- near-interfacial V_O in an amorphous Al2O3/SiO2 bilayer, both layers amorphous, 4.4 Å from interface 1 in a-Al2O3, coordinated by 3 Al: HISS (remark: one site in one model; the glass itself may hold the carrier; the same calculation in HSE06 missed its lab check) transition level above valence band of amorphous Al2O3 (0/-2) 6.14 eV